## alpha-quartz GeO₂, (0001)-plane biaxial strain: +2.4%, cell clamped out of plane
PET-MAD-S 1.6+D3(BJ) (machine-learned potential) results
energy relative to the unstrained cell: 3.848 meV/atom
mean in-plane stress, positive in tension: 1.841 GPa

## P-AuBr, under uniaxial strain of +2% in the [100] direction
DFT (LDA) results
energy relative to the unstrained cell: -0.489 meV/atom
uniaxial stress, positive in tension: -0.258 GPa

## As2 Ge1 K1 Na1 [#46], (001) plane strained biaxially by -1%
WC results
energy relative to the unstrained cell: 0.780 meV/atom
mean in-plane stress, positive in tension: -0.529 GPa

## PbSn2C3 [P3m1], -2% uniaxial strain along [0001]
DFT-PBEsol results
energy relative to the unstrained cell: 5.513 meV/atom
uniaxial stress, positive in tension: -5.087 GPa

## hafnium niobium vanadium carbide (HfNb₂VC₄) [#160], (0001) plane strained biaxially by -0.5%
MACE-MPA-0 (machine-learned potential) results
energy relative to the unstrained cell: 0.942 meV/atom
mean in-plane stress, positive in tension: -2.738 GPa

## C2 Si1 Sn1 [#186], under uniaxial strain of -1% in the [0001] direction
DFT-PBEsol results
remark: doubtful: it includes the strain energy of another functional's geometry
energy relative to the unstrained cell: -0.081 meV/atom

## Co [#225], -1.5% [110] uniaxial strain, lateral dimensions fixed
EAM (force field) results
energy relative to the unstrained cell: 2.742 meV/atom
uniaxial stress, positive in tension: -5.328 GPa

## Sc2CS [P3m1], -2.25% biaxial strain in the (0001) plane, other dimensions held
PET-OMat-S (machine-learned potential) results
energy relative to the unstrained cell: 10.96 meV/atom
mean in-plane stress, positive in tension: -4.070 GPa

## strontium nickel oxide (Sr₃Ni₂O₅) [#71], (100)-plane biaxial strain: +2.4%, cell clamped out of plane
vdW-DF2 results
remark: doubtful
energy relative to the unstrained cell: 12.89 meV/atom
mean in-plane stress, positive in tension: 5.082 GPa

## GaAl2PAs2 [I-4m2], +3% biaxial strain in the (001) plane
GFN1-xTB (tight binding) results
energy relative to the unstrained cell: 10.10 meV/atom
mean in-plane stress, positive in tension: 2.282 GPa

## InAlAsSb [Pm], +0.75% uniaxial strain along [100]
PBE+D3 results
energy relative to the unstrained cell: 0.385 meV/atom
uniaxial stress, positive in tension: 0.549 GPa

## W-Ag compound W₃Ag [#10], (010)-plane biaxial strain: +3%, cell clamped out of plane
PET-OMAD-S (machine-learned potential) results
energy relative to the unstrained cell: 48.36 meV/atom
mean in-plane stress, positive in tension: 15.02 GPa

## magnesium zinc oxide (Mg₃ZnO₄) [#12], (001)-plane biaxial strain: -3.6%, cell clamped out of plane
PET-OMAD-S+D3(BJ) (machine-learned potential) results
energy relative to the unstrained cell: 34.42 meV/atom
mean in-plane stress, positive in tension: -18.20 GPa

## aluminum indium arsenide (Al₃InAs₄) [#215], under uniaxial strain of +1% in the [110] direction
MACE-MPA-0+D3(BJ) (machine-learned potential) results
energy relative to the unstrained cell: 0.617 meV/atom
uniaxial stress, positive in tension: 0.826 GPa

## tungsten molybdenum carbide (W₂MoC₃) [#187], under uniaxial strain of -1% in the [112̄0] direction
PET-OMat-S (machine-learned potential) results
energy relative to the unstrained cell: 2.131 meV/atom
uniaxial stress, positive in tension: -6.330 GPa

## tungsten molybdenum oxide (WMo₃O₁₂) [#6], (001) plane strained biaxially by -1.2%
rVV10 results
energy relative to the unstrained cell: 2.954 meV/atom
mean in-plane stress, positive in tension: -3.084 GPa